DFT results

According to r2SCAN, ScInC3N6 (space group Cm) has a median energy of the optical transitions of 6.373 eV. At the MACE-MPA-0 (machine-learned potential) level, MnRu2Zn (space group R-3m) shows an elastic Debye temperature of 416.7 K. According to PBEsol, Cr2P2O7 (space group P21/c) has a largest spin moment on one atom of 3.635 μB. According to PBEsol, MgCdO2 (space group P4/mmm) has a shear modulus (Hill average) of 70.57 GPa, a Young's modulus (Hill average) of 183.1 GPa, an elastic constant C11 of 250.2 GPa, an elastic constant C12 of 96.92 GPa and an elastic constant C13 of 105.4 GPa. According to PBEsol, Mn3Co3Ni2 (space group Immm) (+3% biaxial strain in the (100) plane) has a longest distance from Mn to its first shell of neighbours of 2.822 Å and a strain normal to the (100) plane of -4.080 %. According to r2SCAN, GdCuOSe (space group P4/nmm) has an elastic constant C44 of 27.62 GPa, a largest spin moment on one atom of 6.912 μB, a Poisson's ratio (Hill average) of 0.309, a longitudinal speed of sound in a polycrystal of 4.239 km/s, a transverse speed of sound in a polycrystal of 2.228 km/s and an elastic Debye temperature of 290.2 K. According to HSE06, CsNa2Bi (space group R3m) has a volume of 45.3 Å³/atom. According to r2SCAN, Y3Cu2Pd2Ga4 (space group Cm) (+4.5% biaxial strain in the (001) plane) has a lattice constant a of 16.43 Å, a lattice constant b of 4.333 Å, a lattice constant c of 6.685 Å, a density of 7.005 g/cm³, a mean distance to the nearest neighbour of 2.660 Å and a shortest distance from Pd to its first shell of neighbours of 2.543 Å. According to HSE06, La2Ni2SnSiAs2 (space group P4mm) (+1% biaxial strain in the (001) plane) has a density of states within about 0.2 eV of the Fermi level of 0.454 states/eV per atom, an energy relative to the unstrained cell of 2.076 meV/atom and a mean in-plane stress, positive in tension of 1.559 GPa. According to r2SCAN, RhCu5 (space group P4/mmm) has a formation energy of 0.04 eV/atom. According to PET-MAD-S 1.6 (machine-learned potential), La2SbTe (space group Cmme) has a shear modulus (Hill average) of 23.34 GPa, a Young's modulus (Hill average) of 60.97 GPa, a Poisson's ratio (Hill average) of 0.306, a longitudinal speed of sound in a polycrystal of 3.636 km/s, a transverse speed of sound in a polycrystal of 1.921 km/s and an elastic Debye temperature of 196.2 K. At the rev-vdW-DF2 level, RbCuAlF6 (space group P312) shows a magnetic moment of 0.11 μB/atom. At the optB86b-vdW level, IrAgCu2 (space group P2/m) shows a formation energy of 0.22 eV/atom. At the r2SCAN level, Mo3Rh (space group Pm-3n) shows a Poisson's ratio (Hill average) of 0.334, a longitudinal speed of sound in a polycrystal of 6.276 km/s, a transverse speed of sound in a polycrystal of 3.132 km/s and an elastic Debye temperature of 421.8 K. According to WC, SrSbS4 (space group P-1) has an electron effective mass of 0.41 m_e. According to r2SCAN+rVV10+SOC, 1T-NbS2 has a theoretical band gap of 0.00 eV. Experiment gives NbS2 (2H, P63/mmc) a band gap of 0 eV (a metal, no gap). At the PET-OMat-S (machine-learned potential) level, NiAuCuIn (space group P4222) shows a formation energy of -0.07 eV/atom. According to HSE06, Tl2Ni3Se4 (space group Fmmm) has a formation energy of -0.50 eV/atom. At the PBEsol level, Ta2IrCo3Ni2 (space group Cmmm) shows a formation energy of -0.38 eV/atom. At the r2SCAN level, SnGeSi4N8 (space group Pm) (-1% uniaxial strain along [100]) shows an electron effective mass of 0.44 m_e. At the HSE06 level, RbZnP (space group P-6m2) shows a lattice constant a of 4.108 Å, a lattice constant c of 5.460 Å, a density of 3.784 g/cm³ and a mean distance to the nearest neighbour of 2.787 Å. According to rVV10, HfNbMoS6 (space group R3) (remark: not the ground state) has a volume of 20.2 Å³/atom. At the PET-OMat-S (machine-learned potential) level, Pt3Fe4 (space group R3) shows a shear modulus (Hill average) of 55.27 GPa, a Young's modulus (Hill average) of 149.3 GPa, an elastic constant C11 of 264.5 GPa, an elastic constant C12 of 141.0 GPa, an elastic constant C13 of 105.4 GPa and an elastic constant C33 of 272.6 GPa. According to r2SCAN+rVV10, Ti4Ru5Al (space group P4/mmm) (remark: doubtful: it includes the strain energy of another functional's geometry) has a formation energy of -0.86 eV/atom.